First-principles data

- Al₅In in No. 123: N12 calculated energy band gap 0.00 eV
- AlCdPS in No. 160: MACE-MPA-0+D3(BJ) (machine-learned potential) min. optical phonon freq. at Γ (imag. as negative) 69.93 cm⁻¹
- M-type LuO₄Ta: DFT-PBEsol calculated energy band gap 3.99 eV
- ScZrRhCu in F-43m: DFT-r2SCAN formation energy per atom -0.57 eV atom⁻¹
- PdAu3 in I4/mmm: PBEsol+DMFT largest lasting magnetic moment of any d shell in the paramagnetic regime 0.011 μ_B, maximum equal-time d-shell moment 0.623 μ_B, m*/m_band 1.013
- CePdBi in P63/mmc: DFT-PBEsol (remark: without LO-TO splitting) highest Γ-point phonon frequency 166 cm⁻¹
- O₂PdSSi in No. 51, under 4 GPa pressure: r²SCAN+rVV10 min. optical phonon freq. at Γ (imag. as negative) 121.6 cm⁻¹
- Ge₃O₈W in No. 71: DFT-PBEsol density of states N(E) averaged over approximately EF ± 0.4 eV 0.194 states/eV per atom, Hill shear modulus 125.2 GPa, E_Hill 310.2 GPa, highest zone-center phonon frequency of the computed cell 775.6 cm⁻¹, Poisson's ratio (Hill) 0.239, vL (polycrystal) 7.102 km/s
- NPtTi₃ in No. 221: OFR2 average volume per atom 13.4 Å3/atom
- Al5As3Se3 in Pmm2: DFT-PBEsol (remark: without LO-TO splitting) highest Γ-point phonon frequency 415 cm⁻¹
- Ag₂InSc₃ in No. 123: LDA+SOC density of states N(E) averaged over approximately EF ± 0.2 eV 0.933 states/eV per atom
- Na₃S₂SbSe₂ in No. 42: DFT-PBEsol transverse wave speed cT in a polycrystalline solid 1.663 km/s, Debye temperature ΘD from the average sound velocity 191.2 K
- AlLiMg₂O₄ in No. 121: r²SCAN+D3(BJ)-ATM (remark: doubtful) hole effective mass (harmonic mean over directions) 3.669 m₀
- BaSrGe4P4 in P2/m: DFT-HSE06 calculated energy band gap 0.00 eV
- Cl₂Fr₂K₂O in No. 139: DFT-r2SCAN static k value 8.2
- LaYIn2Sc4Te4 in I4mm: vdW-DF2 density of states N(E) averaged over approximately EF ± 0.4 eV 1.062 states/eV per atom